{"compound": "chalcopyrite CdSnP2", "system": "temperature: 300", "method": "r²SCAN", "lattice thermal conductivity along the c axis at 300 K (BTE, r2SCAN) [W/(m K)]": 17.53, "expt.": "thermal conductivity 14 W/(m K) (chalcopyrite, 300 K)"}